First-principles data

compound  symmetry  case  functional  remark  result
Ba2MgZnN  P4/mmm  -  PBEsol  without LO-TO splitting  maximum zone-center phonon frequency (no LO-TO splitting) 582 cm⁻¹
TiZr2S5Se  Cm  -  rev-vdW-DF2  doubtful  CBM effective mass 0.59 mₑ
NaLiRaSnSe4  I-4  under biaxial strain of -2.4% in the (001) plane  HSE06  -  strain component in the direction normal to (001) 2.920 %
LuSF  R-3m  -  TASK  -  CBM effective mass 0.56 mₑ